Calculated properties

SevenNet-l3i5 (machine-learned potential) gives BaMg2O3 (P-3m1) an energy of formation of -2.31 eV per atom.
HISS gives HfNbRuZn (#139) a density of states within about 0.2 eV of the Fermi level of 0.453 states/eV per atom.
DFT-PBEsol predicts that TaIrRhNi (#47) has an energy of formation of -0.55 eV per atom.
DFT (r2SCAN) predicts that Cd$_{2}$Zn$_{3}$S$_{2}$Te$_{3}$ (#160) (+2.4% isotropic strain within the (0001) plane) has a lowest optical phonon at the zone centre (negative if imaginary) of 25.89 cm⁻¹.
hybrid DFT (HSE06) predicts that rock salt VC (applied [110]–[001] shear of +3.38%) (remark: without LO-TO splitting) has a top optical phonon of 561 cm⁻¹.
DFT-PBEsol gives Mo4Ir3Pt (Fmm2) a resistivity at 300 K of 10.7 μΩ cm.
DFT (r2SCAN) gives Ta$_{2}$Si (#164) (-2% isotropic strain within the (10-10) plane) a volume of 17.4 Å³ per atom.
DFT (r2SCAN) predicts that La$_{2}$FeMo$_{3}$C$_{4}$ (#21) has a volume of 14.7 Å³ per atom.
DFT-PBEsol gives SrZnGa (#44) a resistivity at 300 K of 45.0 μΩ cm.
rVV10 gives Bi2InSbSe6 (Pm) (remark: doubtful: it includes the strain energy of another functional's geometry) an energy of mixing from BiSbSe3 and BiInSe3 in the P21/m structure of 1.095 meV/atom.
DFT-PBEsol gives scheelite-type HfGeO$_{4}$ an energy of formation of -2.75 eV per atom.
DFT-PBEsol gives RbKTe (#129) a calculated band gap of 1.82 eV.
MACE-MPA-0 (machine-learned potential) predicts that Cu$_{2}$CdSnSeS$_{3}$ (#8) has a bulk modulus of 57 GPa.
r2SCAN+D3(BJ)-ATM gives MgSiO3 post-perovskite (Cmcm) (+3.38% shear strain between [010] and [100]) an energy relative to the unstrained cell of 2.496 meV/atom and a shear stress of 2.915 GPa.
DFT (LDA) gives CdCu$_{2}$SiSe$_{4}$ (#121) (remark: without LO-TO splitting) a top optical phonon of 409 cm⁻¹.
DFT-PBEsol predicts that SrSnTe$_{2}$ (#166) (remark: doubtful) has a mean electronic relative permittivity of 11.69 and a long-wavelength refractive index (mean over directions) of 3.420.